Q: What does r²SCAN give for a neutral Ge monovacancy (V_Ge) (site 2 of 7) in monoclinic Ge7Si4C [Cm] (36-atom cell, from the pure elements)?
A: The formation energy is 2.10 eV.

Task: estimate the AM05 result for neutral interstitial Bi (Bi_i) in trigonal Ru2BiO6 [P-31m] (27-atom cell, from the pure elements) (remark: doubtful: it includes the strain energy of another functional's geometry).
Answer: formation energy 2.25 eV

Task: estimate the HSE result for trigonal InMnGaF6(11-20) [P312] (5.4 Å film).
Answer: largest spin moment on one atom 4.348 μB

Q: What does MACE-MPA-0 (machine-learned potential) give for rhombohedral LaAuO [R-3m] (remark: without LO-TO splitting)?
A: The highest zone-center phonon frequency is 338 cm⁻¹.

Task: estimate the optPBE-vdW result for orthorhombic TiBr2I [Ama2].
Answer: net magnetic moment 0.04 μB per atom

Task: estimate the r²SCAN result for a neutral Sr monovacancy (V_Sr) in tetragonal Sr4Au3Bi [I4/mmm] (32-atom cell).
Answer: density of states within about 0.4 eV of the Fermi level 0.421 states/eV per atom

Task: estimate the GGA-PBEsol result for Ge substituting for As (next to 2 Al and 2 In) in In4AlPAs4 [I-4m2] (1 in 12) (remark: doubtful: it relaxed to a cell whose proportions differ from the given one's by over 8%).
Answer: substitution energy 1.41 eV

Task: estimate the LAK result for Te substituting for Br in a sheet of LuOBr (12.5% Te) (remark: doubtful).
Answer: work function 5.76 eV

Q: What does r²SCAN give for a Sc substitutional on Y (Sc_Y) (next to 3 As and 3 Te) in trigonal Y3AsTe2 [P-3m1] (1 in 12)?
A: The substitution energy is 0.62 eV.

Task: estimate the GGA-PBEsol result for neutral interstitial Mg (Mg_i) in cubic Mg7TiH16 [Fm-3m] (24-atom cell).
Answer: density of states within about 0.4 eV of the Fermi level 0.099 states/eV per atom, net spin moment of the cell 0.000 μB and largest spin moment on one atom 0.000 μB

Q: What does HSE give for Cu substituting for Sn in SnO [Pca21] (1 in 16) (remark: doubtful)?
A: The theoretical widest gap near the Fermi level is 1.547 eV.
In the lab, undoped SnO (P4/nmm) shows a band gap of 0.7 eV.

Q: What does HSE give for monoclinic Cs2SrZn2Se4 [C2/m]?
A: The formation energy is -1.35 eV per atom.

Q: What does r²SCAN+rVV10 give for orthorhombic Ba2Pd4SnSb3 [C222]?
A: The density of states within about 0.4 eV of the Fermi level is 0.493 states/eV per atom.

Task: estimate the optB86b-vdW result for a neutral Y monovacancy (V_Y) in rhombohedral Y2Sc4AlN7 [R-3m] (42-atom cell) (remark: doubtful).
Answer: net spin moment of the cell 0.192 μB and largest spin moment on one atom 0.025 μB

Q: What does PBEsol+D3 give for a Ba substitutional on Sr (Ba_Sr) in tetragonal SrCuBi [P4/nmm] (25% Ba)?
A: The density of states within about 0.4 eV of the Fermi level is 0.148 states/eV per atom.

Task: estimate the HSE result for tetragonal Zr5Ni3 [P-4m2].
Answer: density of states within about 0.4 eV of the Fermi level 0.608 states/eV per atom

Task: estimate the GGA-PBEsol result for hexagonal Hf3Cr3AsP2 [P-62m].
Answer: formation energy -0.85 eV per atom

Q: What does r²SCAN+D3(BJ) give for Al substituting for Pt (next to 6 S) in Sn2Pt2S5Se3 [P3m1] (1 in 6)?
A: The lattice constant a is 3.660 Å, the lattice constant c is 22.24 Å, the mean distance from the doped site to its 6 nearest neighbours is 2.454 Å and the change in volume per atom is -0.777 %.

Task: estimate the HSE result for a neutral Si vacancy (next to 3 Si and 1 Sn) in Sn6GeSi3 [R3m] (30-atom cell, from the pure elements) (remark: doubtful: it includes the strain energy of another functional's geometry).
Answer: formation energy 2.24 eV

Task: estimate the SG4 result for neutral Al on the Ag site (Al_Ag) (site 3 of 3) in tetragonal Ag5Al [P4/mmm] (24-atom cell).
Answer: density of states within about 0.4 eV of the Fermi level 0.256 states/eV per atom

Q: What does r²SCAN give for neutral Rh on the Zr site (Rh_Zr) in trigonal Zr3IrRhAuZn3 [P3] (27-atom cell)?
A: The mean outward shift of the defect site's first shell of neighbours is -0.096 Å and the largest shift of a host atom is 0.421 Å.

Q: What does GGA-PBEsol give for orthorhombic Pd2Cu7AlSn2 [Imm2]?
A: The formation energy is -0.20 eV per atom.

Q: What does PBEsol+DMFT give for monoclinic NbWS4 [P2/m]?
A: The largest lasting moment of a d shell in the paramagnet is 0.125 μB, the largest instantaneous moment of a d shell is 1.677 μB and the mass enhancement of the quasiparticles is 1.044.

Q: What does GGA-PBEsol give for an Au substitutional on Cu (Au_Cu) (site 3 of 3) in monoclinic ScHf2Cu9 [C2/m] (1 in 27)?
A: The density of states within about 0.4 eV of the Fermi level is 0.806 states/eV per atom.